According to r2SCAN, W substituting for Ru at the coincidence interface of RuAl(110) with Si-terminated 3C-SiC(111) (1 solute per 1.64 nm², 13:20 surface unit cell match, twist angle 16.1°, SiC strain 0.8% and -1.3%) (remark: not checked against measurements; an idealized interface, with no sites tried inside the SiC; the host has moments that may be an artifact) has an E_seg,FS (substitutional site in bulk RuAl, solute on the RuAl fracture surface, negative if favourable) of -0.99 eV.

According to r2SCAN, Cl substituting for Al at the coincidence interface of RuAl(110) with O-terminated α-quartz SiO2(0001) (one solute atom per 1.26 nm², matched at 10:6 surface cells, rotated by 0°, SiO2 strained by 1.1% and -1%) (remark: not checked against measurements; an idealized interface, with no sites tried inside the SiO2; the partner has distorted; may not be fully relaxed; the host has moments that may be an artifact; the interface was relaxed in a higher electronic state; a lower, rearranged form isn't counted; the conductor would break within itself first; the fracture surfaces are metastable; the bare oxygen-rich face may have a lower form) has an E_seg,FS (substitutional site in bulk RuAl, solute on the RuAl fracture surface, negative if favourable) of -5.79 eV.